C28H24O4S4 (P-1, #2) / r2SCAN+rVV10 shifted to the HSE06 gap / refractive index at 589 nm for light polarized at 13° to b: 1.72 / principal refractive index at 589 nm (39° from a): 1.93 / principal index of refraction at λ = 589 nm with vibration direction 21° from c: 2.08
CaBi4Si3O13 (P63, #173) / r2SCAN shifted to the HSE06 gap + spin-orbit coupling / refractive index at 589 nm (E ⊥ c): 2.18 / real part of the refractive index for E ∥ c at 589 nm: 2.13
IrTe6I3 (R-3c) / r2SCAN+rVV10 shifted to the HSE06 gap / refractive index at 589 nm (E ⊥ c): 3.89 / real part of the refractive index for E ∥ c at 589 nm: 4.37
LiAgCeCl6 (P-31c) / r2SCAN+rVV10 shifted to the HSE06 gap / refractive index at 589 nm (E ⊥ c): 2.35 / real part of the refractive index for E ∥ c at 589 nm: 2.39
AgCdInF6 (P42nm, #102) / r2SCAN shifted to the HSE06 gap / refractive index at 589 nm (E ⊥ c): 1.55 / real part of the refractive index for E ∥ c at 589 nm: 1.56
C18H20N6O10 (C2) / r2SCAN+rVV10 shifted to the HSE06 gap / principal index of refraction at λ = 589 nm with vibration direction 3° from c: 1.63 / n (E ∥ b, λ = 589 nm): 1.95 / index of refraction at 589 nm approximately perpendicular to the bc-plane: 2.43
Li2GeSiS4 (Pmn21, #31) / r2SCAN shifted to the HSE06 gap / index of refraction for a-polarized light (589 nm): 3.13 / n (E ∥ b, λ = 589 nm): 2.37 / real part of the refractive index for E ∥ c at 589 nm: 2.50
Ba4ZnTiTa2O12 (P4/mmm, #123) / r2SCAN shifted to the HSE06 gap / refractive index at 589 nm (E ⊥ c): 2.20 / real part of the refractive index for E ∥ c at 589 nm: 2.21
SrTe3O8 (P42/m, #84) / r2SCAN shifted to the HSE06 gap / refractive index at 589 nm (E ⊥ c): 2.13 / real part of the refractive index for E ∥ c at 589 nm: 2.36
Tl2ThBr4Cl2 (C2/m, #12) / r2SCAN+rVV10 shifted to the HSE06 gap / principal refractive index at 589 nm (51° from a): 2.04 / n (E ∥ b, λ = 589 nm): 2.06 / principal index of refraction at λ = 589 nm with vibration direction 13° from c: 2.09
AgZnIrF6 (P-31c, #163) / r2SCAN shifted to the HSE06 gap + spin-orbit coupling / refractive index at 589 nm (E ⊥ c): 1.67 / real part of the refractive index for E ∥ c at 589 nm: 1.64
Mg3TeO6 (R3, #146) / r2SCAN shifted to the HSE06 gap / refractive index at 589 nm (E ⊥ c): 1.80 / real part of the refractive index for E ∥ c at 589 nm: 1.79